According to r2SCAN meta-GGA, Zr2TiO in C2/c, #15 has an average distance from Zr to its 2 nearest neighbors of 2.248 Å and an average distance from Ti to its 2 nearest neighbors of 2.113 Å.